[vdW-DF2] AsLa2O2PPd2 (P4mm, #99), Si_As defect, 1 out of 4 (remark: doubtful: it includes the strain energy of another functional's geometry): substitution energy = -0.04 eV
[r2SCAN+rVV10] AgAl6Cu2Ni (P3m1, #156), Fe_Ni defect, 1 out of 4 (remark: doubtful: it includes the strain energy of another functional's geometry): substitution energy = 0.59 eV
[r2SCAN+SOC] CuP3Si2 (Cc, #9), As_P defect (site 2 of 3), 1 out of 18 (remark: doubtful: it includes the strain energy of another functional's geometry): substitution energy = 0.34 eV
[PBEsol] Cd4SSe3 (P3m1), Ag substituting for Cd (site 3 of 8), 1 in 24: substitution energy = 1.71 eV
[r2SCAN-L] IrNaO6Pb2 (R3, #146), In_Pb defect (site 1 of 2), 1 out of 6 (remark: doubtful: it includes the strain energy of another functional's geometry): substitution energy = -0.94 eV
[N12] CrMo2N4W (P-6m2, #187), C_N defect (next to 3 Mo and 3 W), 1 out of 16: substitution energy = 0.09 eV
[HSE06] CrGaMgS4 (Imma, #74), Br_S defect (next to 1 Cr, 2 Ga and 1 Mg), 1 out of 16: substitution energy = 0.50 eV
[PBEsol] chalcopyrite CuInS2 (I-42d), Se substituting for In, 1 in 8: substitution energy = 2.86 eV
[PBEsol] B1 chromium mononitride, Sc_Cr defect, 1 out of 16 (remark: not the ground state): substitution energy = -3.26 eV
[PET-OMAD-S (machine-learned potential)] Sb3Te2 (R-3m, #166), P_Te defect, 1 out of 26 (remark: doubtful: it relaxed to a cell whose proportions differ from the given one's by over 8%): substitution energy = 0.88 eV
[r2SCAN] AlMg5Sc6 (Cmmm, #65), Ag_Mg defect (next to 6 Mg and 8 Sc), 1 out of 15: substitution energy = -0.31 eV
[PBEsol] Th5Pb3 (P63/mcm), Y substituting for Th (8-fold site), 1 in 20: substitution energy = -0.35 eV
[SCAN+rVV10] magnesium aluminum oxide (Cmcm, #63), Te_Al defect, 1 out of 12 (remark: doubtful: it includes the strain energy of another functional's geometry): substitution energy = 10.59 eV
[PBEsol] CsCu4S3 (P4/mmm, #123), Ni_Cu defect, 1 out of 16: substitution energy = 0.05 eV
[PET-OMat-S (machine-learned potential)] L10 AuCu (P4/mmm), Zn substituting for Cu, 1 in 16: substitution energy = -0.35 eV
[HSE06] Al5As3NSb (Cm, #8), Si_As defect (site 1 of 3), 1 out of 18 (remark: doubtful: it includes the strain energy of another functional's geometry): substitution energy = 2.02 eV